{"formula": "thermal ALD of Rh on Rh(100) from Rh(EtCp)(chd), then HCOOH", "case": "doses: 10 Pa for 2 s then 100 Pa for 10 s, with 5 s purges, chd: 1,3-cyclohexadiene", "xc": "a mean-field microkinetic model on rev-vdW-DF2 (worse than guessing on published processes)", "remark": "this model missed its lab check; the model has no sink for the precursor's carbon, so any that stays limits growth; self-limited growth", "net Rh growth per cycle at 400 °C [atoms/nm²]": 1.4}